Simulation summary

Tl$_{3}$TeO$_{3}$F$_{3}$ [No. 146] by revPBE0 => calculated smallest direct gap 4.725 eV, median energy of the optical transitions 8.832 eV
Ag5Tl3 [C2/m] by PET-OMat-S (machine-learned potential) (remark: doubtful: it relaxed to a cell whose proportions differ from the given one's by over 8%; without LO-TO splitting) => highest zone-center phonon frequency 123 cm⁻¹
chlorine [No. 64], uniaxially strained by +2.25% along [100] by G0W0+BSE => binding energy of the lowest direct exciton 3.373 eV
Ag$_{6}$Ti$_{2}$HfMg$_{3}$ [No. 65], uniaxially strained by +1% along [100] by r2SCAN => lattice constant a 4.391 Å, lattice constant b 13.02 Å, lattice constant c 7.571 Å, density 7.631 g/cm³, mean distance to the nearest neighbour 2.858 Å, shortest distance from Mg to its first shell of neighbours 2.851 Å